bare Mo(110) slab, reaction MoCp2H2 → MoH(C5H5)2* + H* (MoCp2H2 = bis(cyclopentadienyl)dihydridomolybdenum) at a full inhibitor layer of bis(dimethylamino)dimethylsilane (bound by SiMe2(NMe2)2 → SiC6H17N2* + ½ H2; 2.0 per nm²), less one molecule per cell,, 1.54 nm² periodic slab, gas held at 10 Pa
functional: transition-state theory on r2SCAN+rVV10
remark: not checked against measurements; with estimated vibrations
Arrhenius activation energy of the reaction from the adsorbed state (250 °C): 0.27 eV
log10 of the prefactor of the reaction from the adsorbed state in s⁻¹ (250 °C): 13.1
log10 of the rate constant of the reaction from the adsorbed state in s⁻¹ (250 °C): 10.5
log10 of the reverse rate constant in s⁻¹ (250 °C): 5.7
log10 of the reaction probability per collision (250 °C): 0.0

bare W(110), surface W atom (bonded to 10 W, and to Al of the adsorbate; level with the adsorbate-free surface's top heavy atom; one of 3 alike) beside reacted AlEt3 (split into C2H5Al (on W) and 2 × C2H5 (on W)), coverage 0.88 per nm²
functional: r2SCAN ΔSCF on r2SCAN+rVV10 geometries
remark: its lab check passed, but had no case like this; other products may be lower
core-level W 4f7/2 binding energy (from the Fermi level, calibrated to one measured line): 30.96 eV
core-level W 4f7/2 binding-energy shift (relative to the substrate's own line): -0.43 eV
initial-state part of the W 4f7/2 shift (relative to the substrate's own line): -0.30 eV
final-state (screening) part of the W 4f7/2 shift (relative to the substrate's own line): -0.13 eV

splitting of adsorbed SiHF3 into adsorbed SiF3 and one hydrogen adatom on the silicon-terminated (10-11) plane of hexagonal MoSi2
functional: harmonic transition-state theory on optB88-vdW//rev-vdW-DF2
remark: the same calculation in rev-vdW-DF2 missed its lab check on barriers; the saddle is mainly another motion than the bond's breaking
log10 of the forward rate constant in s⁻¹ (200 °C): 6.5
log10 of the forward rate constant in s⁻¹ (300 °C): 7.4
log10 of the forward rate constant in s⁻¹ (400 °C): 8.0
log10 of the backward rate constant in s⁻¹ (300 °C, per site at unit coverages): 2.7
log10 of the reaction probability per collision from the gas (300 °C): -5.3

a-InGaZnO4 (low density, 5.24 g/cc), O atom (bonded to 2 Ga and 2 Zn; 3.97 Å from the defect) at an O vacancy (charge +2; the missing O was bonded to 2 In and 2 Zn; nearest metals In at 2.0 Å, Zn at 2.2 Å, Zn at 2.3 Å, Ga at 3.4 Å and Ga at 3.8 Å)
functional: LAK on r2SCAN geometries
remark: such values missed their lab check; a learned potential made the glass; includes a lasting rearrangement of the glass; the sign means little, as η is near 1
quadrupole coupling C_Q of ¹⁷O: -2.53 MHz

alpha-quartz SiO2 [P3221], Zr on Si's site next to interstitial H, charge 0, spin 1/2, about C1 symmetry, nucleus: Zr with 4 O at 1.93 to 2.19 Å, part of the defect and with the most spin
functional: DD-PBE0 on HSE06 geometries
remark: hardly checked against measurements for such a metal; this charge is never the stable one; much of the isotropic part may be the PAW potential's error; the isotropic part is numerically unsure by about 3 MHz; the orbital term is left out, and may be large; the isotropic part lacks core polarization
isotropic ⁹¹Zr hyperfine coupling a: -281 MHz

SiPh(OMe)3 adsorbed on amorphous Si2N2O with 1.7 NH2, 3.4 OH and 3.4 NH per nm², molecular adsorption, coverage 0.85 nm⁻²
functional: ωB97M-V//r2SCAN+rVV10
remark: not checked against measurements; one small patch, and a learned potential made the glass; the surface is metastable, as it has a lower form
adsorption energy (negative if bound): -1.11 eV

Rh(acac)(cod) adsorbed on Rh(111), acac: acetylacetonate, cod: 1,5-cyclooctadiene
functional: rev-vdW-DF2
remark: this method missed its lab check on binding energies
harmonic free energy of adsorption at 10 Pa (200 °C): -1.15 eV
harmonic free energy of adsorption at 10 Pa (300 °C): -0.82 eV
harmonic free energy of adsorption at 10 Pa (400 °C): -0.49 eV

ScCu2Si2 [I4/mmm, no. 139], DFT-r2SCAN optimised crystal structure
functional: LAK + Boltzmann transport with a constant mean free path
remark: not checked against measurements
transverse orbital magnetoresistance Δρ/ρ (averaged over three axes, with field times mean free path at 100 T nm): 0.40 %
transverse orbital magnetoresistance Δρ/ρ (averaged over three axes, with field times mean free path at 1000 T nm): 19 %
longitudinal orbital magnetoresistance Δρ/ρ (averaged over three axes, with field times mean free path at 100 T nm): 0.16 %
longitudinal orbital magnetoresistance Δρ/ρ (averaged over three axes, with field times mean free path at 1000 T nm): 8.5 %

zinc blende Al0.75Sc0.25N with B on 12.5% of the cation sites, stress-free, one quasi-random Al30Sc12B6N48 cell
functional: r2SCAN+rVV10
remark: not checked against measurements
energy relative to the wurtzite phase: 83.9 meV per formula unit

CoCp(CO)2 adsorbed on Si0.5Ge0.5(100)-(2×1), with one Cl on each dimer atom, molecular adsorption, coverage 0.82 nm⁻²
functional: r2SCAN+rVV10
remark: one random arrangement of the alloy
net Bader charge on the adsorbate: 0.04 e
vacuum level shift on adsorption: -0.31 eV

P on the Al sublattice at the Σ5 (310)[001] symmetric tilt GB of θ-phase CuAl2, Γ = 1/0.91 atoms/nm²
functional: r²SCAN
remark: not checked against measurements
segregation energy from a substitutional site in bulk CuAl2 (negative if bound) (most stable site): -0.51 eV

gaseous Mo(CO)3(PF3)⁺, doublet, cation of: tricarbonyl(trifluorophosphine)molybdenum
functional: ωB97X-D3(BJ)
shortest Mo-C distance (center to ligand): 1.985 Å
longest Mo-C distance (center to ligand): 2.106 Å
Mo-P distance: 2.301 Å
smallest C-Mo-C angle: 84 degrees
largest C-Mo-C angle: 179 degrees
smallest C-Mo-P angle: 83 degrees

BCl2* on B-precovered Ru(0001), 23.6 B nm⁻², A = 1.02 nm²
functional: rev-vdW-DF2
remark: the layer has a lower arrangement that the search missed; the search may have missed a lower arrangement of the layer
net Bader charge on the adsorbate: -0.05 e
work function change on adsorption: 0.33 eV
highest harmonic wavenumber of the adsorbate: 841 cm-1

OSG (SiCOH) with a Si-CH2-Si to Si-O-Si ratio of 1:3 (Si32C16O48H32 cell), one Cl2 molecule
functional: r2SCAN on r2SCAN+rVV10 geometries
remark: not checked against measurements; the glass is a bond-switching model; for the intact gas, which may also react with the glass; may be too low, as a cell with no path isn't counted; in some cells one of the path's saddles is unconfirmed, so the barrier may be too low
barrier to permeation (highest point of the easiest path through the glass, relative to the free gas, median over 2 cells): 2.76 eV
barrier to diffusion (highest point of the easiest path through the glass, relative to the lowest site, median over 2 cells): 2.91 eV

gas-phase dissociation Zr(NHMe)(OMe)3 → Zr(NHMe)(OMe)2 + OCH3
functional: r2SCAN-D4//ωB97X-D3(BJ)
remark: not checked against measurements
bond dissociation energy at 0 K: 4.59 eV

amorphous In-Ga-Zn-O (In:Ga:Zn = 1:1:4), O atom (neighbours Ga at 1.84 Å (which has 4 O), Zn at 1.94 Å (4 O), Zn at 2.00 Å (4 O), In at 2.41 Å (5 O)), undefected host, quenched structure no. 3, broadening width 1 eV, energies corrected to reproduce the experimental peak in ZnO
functional: LAK with a full core hole on r2SCAN geometries
remark: such values missed their lab check; a learned potential made the glass
onset of the O K-edge absorption (where the cross-section reaches 0.25 Mb): 532.23 eV
centroid of the O K-edge absorption (over 528 to 548 eV): 538.63 eV
peak energy of the O K-edge absorption (1st of 2 peaks): 536.6 eV
peak energy of the O K-edge absorption (2nd of 2 peaks): 543.8 eV

gaseous AsEt2⁺, singlet, cation of: diethylarsenic
functional: ωB97X-D3(BJ)
zero-point energy: 3.570 eV

aqueous Si(OSi(OH)3)2(OH)-OSi(OH)3, dash indicates the target bond, before onset of attack
functional: B3LYP-D4/C-PCM
Si-O distance (bond to the leaving group): 1.620 Å

polar dissociation of an isolated GeO(OH) molecule to Ge(OH)⁺ and O⁻ by electron impact
functional: r2SCAN-D4//ωB97X-D3(BJ)
remark: not checked against measurements
thermochemical threshold energy at 0 K: 9.82 eV

TiCl4* → TiCl3* + Cl* on Si-terminated TiSi(210) (b < c < a)
functional: rev-vdW-DF2
Ti-Cl distance in the transition state (breaking bond): 2.88 Å
magnitude of the transition state's imaginary frequency (rigid slab): 49 cm-1
net Bader charge on the adsorbate in the transition state: -1.04 e
zero-point correction to the forward barrier: -0.02 eV

gaseous MoF3Cl2⁻, triplet, anion of: dichlorotrifluoromolybdenum
functional: ωB97X-D3(BJ)
shortest Mo-F distance (center to ligand): 1.858 Å
longest Mo-F distance (center to ligand): 1.956 Å
shortest Mo-Cl distance (center to ligand): 2.283 Å
longest Mo-Cl distance (center to ligand): 2.405 Å
Cl-Mo-Cl angle: 92 degrees
smallest Cl-Mo-F angle: 90 degrees

the aqueous oxidation of the Al-Sb bond of Al(OH)2(H2O)-SbH2 (a cluster model of AlSb) by Br2, 3 further explicit waters, etchant at 1 mol/L, one-step oxidation
functional: r2SCAN-D4/SMD//B3LYP-D4
remark: this method missed its lab check; the metal has fewer neighbors than in many solids, so may react far more easily than its film; the metal may hold too few waters; ωB97M-V's barriers on metals are below measured ones
Gibbs energy barrier at 25 °C (largest rise from the reactants or any minimum reached first): 26.4 kJ/mol
log10 of the Eyring rate per bond in s⁻¹ (25 °C, 1 mol/L of etchant): 8.2

OH-terminated amorphous HfO2 (6.7 OH nm⁻²), (tert-butyl)phosphine adsorbed, supercell area of 1.19 nm²
functional: rev-vdW-DF2//r2SCAN+rVV10
remark: not checked against measurements; one patch of a glass that a learned potential made
molecular adsorption energy (negative if bound): -0.88 eV

an isolated pair of neutral Br and Hg atoms, lowest electronic state found, spin-unrestricted
functional: scalar-relativistic r2SCAN
expectation value of S² (1.4 Å apart): 0.75
expectation value of S² (1.5 Å apart): 0.75
expectation value of S² (1.6 Å apart): 0.76
expectation value of S² (1.8 Å apart): 0.76
expectation value of S² (2 Å apart): 0.76
expectation value of S² (2.2 Å apart): 0.76